| formula | system | functional | remark | E_c,int from the path's maximum slope, forward direction [MV/cm] | homogeneous-switching coercive field from the path's steepest slope, backward [MV/cm] |
|---|---|---|---|---|---|
| vacancy-compensated 12.5 cation% Y-doped HfO2 in the polar Pca21 structure (3.12% of O sites vacant, dopants grouped on neighbouring cation sites) | zero stress, Hf28Y4O62 supercell, homogeneous switching with the polar and spacer layers exchanging roles | r2SCAN+rVV10 | this method missed its lab check; real films switch at far lower fields | 10.9 | 4.1 |
| polar orthorhombic (Pca21) ZrO2 with Ba on 6.25% of the cation sites and Nb on 12.5% of the cation sites | stress-free, one quasi-random Zr26Nb4Ba2O64 cell, uniform polarization reversal with oxygen crossing the cation planes, through Pbcm | DFT-PBEsol | the same calculation in r2SCAN+rVV10 missed its lab check; real films switch at far lower fields | 11.8 | 14.0 |
| polar orthorhombic (Pca21) ZrO2 with Ti on 12.5% of the cation sites | (111) film at +2% biaxial strain, one quasi-random Zr28Ti4O64 cell, uniform polarization reversal through the tetragonal structure | DFT (LDA) | the same calculation in r2SCAN+rVV10 missed its lab check; the polar phase is strongly distorted; real films switch at far lower fields | 6.5 | 6.7 |
| wurtzite Al0.75Sc0.25N doped with Hf (6.25% of cation sites), charge-compensated by cation vacancies (2.08% of cation sites) | ε = -3% (biaxial), (0001) film, Al32Sc12Hf3N48 SQS supercell, collective wurtzite-to-wurtzite inversion via the layered-hexagonal geometry | DFT (LDA) | the same calculation in r2SCAN+rVV10 missed its lab check; real films switch at far lower fields | 29.0 | 29.0 |
| Sc/V co-substituted Pca2₁ ZrO2 (Sc on 3.12% of cation sites, V on 3.12% of cation sites) | zero external stress, single Zr30ScVO64 SQS cell, concerted ferroelectric switching by O migration across the cation layers via Pbcm | DFT-PBEsol | the same calculation in r2SCAN+rVV10 missed its lab check; real films switch at far lower fields | 12.8 | 12.8 |
| lutetium-doped ZrO2 in the polar Pca2_1 phase, Lu on 6.25% of cation sites with compensating V_O on 1.56% of O sites | (001) thin film, in-plane biaxial strain -2%, one Zr30Lu2O63 quasirandom supercell, homogeneous ferroelectric switching with the path passing through the tetragonal polymorph | DFT-r2SCAN | the same calculation in r2SCAN+rVV10 missed its lab check; real films switch at far lower fields | 7.8 | 6.6 |
| polar orthorhombic (Pca21) ZrO2 with N on 3.12% of the anion sites and compensating vacancies on 1.56% of the O sites | (001) film at +2% biaxial strain, Zr32O61N2 cell, uniform polarization reversal with the polar and spacer layers swapping roles | DFT-PBEsol | the same calculation in r2SCAN+rVV10 missed its lab check; real films switch at far lower fields | 25.5 | 25.2 |
| polar orthorhombic (Pca21) HfO2 with Ca on 6.25% of the cation sites and compensating vacancies on 3.12% of the O sites | (111) film at +2% biaxial strain, one quasi-random Hf30Ca2O62 cell, uniform polarization reversal with the polar and spacer layers swapping roles | DFT-r2SCAN | the same calculation in r2SCAN+rVV10 missed its lab check; real films switch at far lower fields | 7.5 | 5.5 |
| wurtzite-structure AlN with an overall cation-site Y fraction of 16.7% and the dopants placed only in every other basal plane | stress-free Al40Y8N48 supercell, coherent polarization reversal via the layered hexagonal structure | r2SCAN+rVV10 | this method missed its lab check; real films switch at far lower fields | 30.5 | 30.5 |
| Be and Zr co-doped wurtzite AlN (16.7% and 16.7% of cation sites, respectively) | zero stress, single Al32Be8Zr8N48 SQS, homogeneous polarization switching via the nonpolar h-BN-like phase | DFT-r2SCAN | the same calculation in r2SCAN+rVV10 missed its lab check; real films switch at far lower fields | 19.8 | 19.6 |
| polar orthorhombic (Pca21) Hf0.5Zr0.5O2 with Ba on 3.12% of the cation sites and W on 3.12% of the cation sites | stress-free, one quasi-random Hf15Zr15BaWO64 cell, uniform polarization reversal with the polar and spacer layers swapping roles | DFT (LDA) | the same calculation in r2SCAN+rVV10 missed its lab check; real films switch at far lower fields | 12.1 | 11.3 |
| polar orthorhombic (Pca21) ZrO2 with Ta on 6.25% of the cation sites and N on 3.12% of the anion sites | zero external stress, single Zr30Ta2O62N2 SQS cell, concerted ferroelectric switching by O migration across the cation layers via Pbcm | DFT-PBEsol | the same calculation in r2SCAN+rVV10 missed its lab check; real films switch at far lower fields | 14.7 | 14.5 |
| wurtzite GaN with In on 8.33% of the cation sites | (0001) film at -2% biaxial strain, one quasi-random Ga44In4N48 cell, uniform polarization reversal through the layered hexagonal structure | r2SCAN+rVV10 | this method missed its lab check; real films switch at far lower fields | 53.9 | 53.7 |
| Sc/W co-substituted Pca2₁ HfO2 (Sc on 6.25% of cation sites, W on 3.12% of cation sites) | zero external stress, single Hf29Sc2WO64 SQS cell, concerted ferroelectric switching by O migration across the cation layers via Pbcm | r2SCAN+rVV10 | this method missed its lab check; real films switch at far lower fields | 17.7 | 17.7 |
| Ca/W co-substituted Pca2₁ Hf0.5Zr0.5O2 (Ca on 3.12% of cation sites, W on 3.12% of cation sites) | zero external stress, single Hf15Zr15CaWO64 SQS cell, concerted ferroelectric switching by O migration across the cation layers via Pbcm | DFT-PBEsol | the same calculation in r2SCAN+rVV10 missed its lab check; real films switch at far lower fields | 17.2 | 18.0 |
| Hf0.5Zr0.5O2 in the polar orthorhombic Pca2_1 structure with S substituted on 1.56% of the anion sites | stress-free, single Hf16Zr16O63S special quasirandom structure, collective polarization reversal through the nonpolar tetragonal intermediate | DFT-PBEsol | the same calculation in r2SCAN+rVV10 missed its lab check; real films switch at far lower fields | 14.1 | 13.9 |
| beryllium-doped ZrO2 in the polar Pca2_1 phase, Be on 3.12% of cation sites with compensating V_O on 1.56% of O sites | biaxially strained (0%) (111) film, single Zr31BeO63 SQS, coherent polarization reversal by exchange of the polar and nonpolar spacer layers | r2SCAN+rVV10 | this method missed its lab check; real films switch at far lower fields | 7.6 | 8.5 |
| polar orthorhombic HfO2 (No. 29) with La on 12.5% of cation sites, filling adjacent cation planes perpendicular to the b axis one after another, and compensating vacancies on 3.12% of O sites | Hf28La4O62 cell at zero stress, coherent polarization reversal along the Pbcm pathway, O ions moving across the cation planes | DFT (LDA) | the same calculation in r2SCAN+rVV10 missed its lab check; includes an atom's hop to another site; real films switch at far lower fields | 23.9 | 16.0 |
| Mg/W co-substituted Pca2₁ ZrO2 (Mg on 3.12% of cation sites, W on 3.12% of cation sites) | stress-free, single Zr30MgWO64 special quasirandom structure, collective polarization reversal through the nonpolar tetragonal intermediate | DFT-PBEsol | the same calculation in r2SCAN+rVV10 missed its lab check; real films switch at far lower fields | 7.2 | 10.7 |
| Mg and Ge co-doped wurtzite GaN (12.5% and 12.5% of cation sites, respectively) | zero stress, single Ga36Mg6Ge6N48 SQS, homogeneous polarization switching via the nonpolar h-BN-like phase | DFT (LDA) | the same calculation in r2SCAN+rVV10 missed its lab check; real films switch at far lower fields | 39.2 | 39.3 |
| wurtzite GaN alloyed with In at 16.7% of the cation sites | ε = +2% (biaxial), (0001) film, Ga40In8N48 SQS supercell, collective wurtzite-to-wurtzite inversion via the layered-hexagonal geometry | r2SCAN+rVV10 | this method missed its lab check; real films switch at far lower fields | 36.5 | 36.6 |
| wurtzite ZnO doped with Sn (2.08% of cation sites), charge-compensated by cation vacancies (2.08% of cation sites) | zero stress, single Zn46SnO48 SQS, homogeneous polarization switching via the nonpolar h-BN-like phase | DFT (LDA) | the same calculation in r2SCAN+rVV10 missed its lab check; real films switch at far lower fields | 14.9 | 14.9 |
| polar orthorhombic (Pca21) ZrO2 with Al on 6.25% of the cation sites and compensating vacancies on 1.56% of the O sites, with the dopants filling adjacent cation planes in turn, normal to the polar phase's c axis | stress-free, Zr30Al2O63 cell, uniform polarization reversal with the polar and spacer layers swapping roles | r2SCAN+rVV10 | this method missed its lab check; real films switch at far lower fields | 6.9 | 3.4 |
| gadolinium-doped Hf0.5Zr0.5O2 in the polar Pca2_1 phase, Gd on 12.5% of cation sites with compensating V_O on 3.12% of O sites | biaxially strained (+2%) (111) film, single Hf14Zr14Gd4O62 SQS, coherent polarization reversal, O-crossing path through Pbcm (cation planes traversed) | DFT-r2SCAN | the same calculation in r2SCAN+rVV10 missed its lab check; the polar phase is strongly distorted; real films switch at far lower fields | 21.4 | 30.3 |